Simulation summary

At the SCAN level, NaLiAg2HfS4 (space group P-42m) (-2% biaxial strain in the (001) plane) shows an energy relative to the unstrained cell of 5.908 meV/atom and a mean in-plane stress, positive in tension of -1.717 GPa.
At the r2SCAN-L level, vanadium selenide (VSe) (space group P6₃/mmc, #194) (remark: not the ground state) shows a net moment of 1.42 μB/atom.
According to LDA+U, Cs₂SrMnI₂Br₄ (space group I4/mmm, #139) has a calculated band gap of 3.16 eV.
According to DFT-HSE06, Cs2KRbAu4Se4 (space group Imm2) has a calculated band gap of 2.60 eV.
According to r2SCAN+D3(BJ), Au₄H₄SeS₃ (space group Cm, #8) (under biaxial strain of -2.4% in the (100) plane) has a longest distance from Au to its first shell of neighbours of 2.421 Å.
At the DFT-r2SCAN level, lithium scandium yttrium selenide (Li₂ScYSe₄) (space group P2/m, #10) shows an energy of formation of -1.90 eV/atom.
According to DFT-HSE06, sodium gallium arsenide (NaGaAs) (space group C2/m, #12) (-3% (001) biaxial strain, out-of-plane dimension fixed) (remark: without LO-TO splitting) has a top optical phonon of 286 cm-1.
According to rev-vdW-DF2, titanium tantalum tungsten carbide (Ti₂Ta₃WC₃) (space group P3m1, #156) has a density of states within about 0.2 eV of the Fermi level of 0.644 states/eV per atom.
According to DFT-HSE06, SrCuPtGe2 (space group I-4m2) has an energy of formation of -0.60 eV/atom.
According to DFT-PBEsol, TiSiO₄ (space group Cmmm, #65) has a hole mass (harmonic mean over directions) of 1.777 m_e, a shear modulus (Hill average) of 149.7 GPa, a Young's modulus (Hill average) of 375.9 GPa, a Poisson's ratio (Hill average) of 0.256 and a longitudinal speed of sound in a polycrystal of 10.36 km/s.
At the SevenNet-0 (machine-learned potential) level, Hf₂ZrNi intermetallic (space group P4/mmm, #123) shows an elastic constant C44 of 1.11 GPa, a Poisson's ratio (Hill average) of 0.476, a longitudinal speed of sound in a polycrystal of 3.182 km/s, a transverse speed of sound in a polycrystal of 0.678 km/s and an elastic Debye temperature of 85.74 K.
At the r2SCAN+rVV10 level, Sr4PtAu (space group P4/mmm) shows an energy of formation of -0.59 eV/atom.
At the HISS level, K2CoF2Br2 (space group C2/m) shows a net moment of 0.43 μB/atom.
At the DFT-PBEsol level, ZnCdAs₂O₇ (space group Cc, #9) shows a volume of 12.8 Å³/atom.
According to mBEEF, Ti4NiPd (space group P4/mmm) has a volume of 15.1 Å³/atom.
According to optB88-vdW, AsSeCl (space group C2/m, #12) has a calculated band gap of 1.01 eV.